DFT results

adsorbate-free Ir(111), surface Ir atom (bonded to 9 Ir, and to C of the adsorbate; 0.2 Å above the adsorbate-free surface's top heavy atom; one of 2 alike) beside the adsorbed product of the step ZnEt* → Zn* + Et* (earlier: ZnEt2 dissociates at its bond to Et), adsorbed at a surface density of 0.98 × 10¹⁴ per cm² / PBEsol ΔSCF on r2SCAN+rVV10 geometries (remark: its lab check passed, but had no case like this; the product may have lower forms) / iridium 4f7/2 electron binding energy below the Fermi level after calibration against a single experimental peak: 60.49 eV / iridium 4f7/2 core-electron binding energy shift (ΔCEBE) from the same level in the substrate: -0.32 eV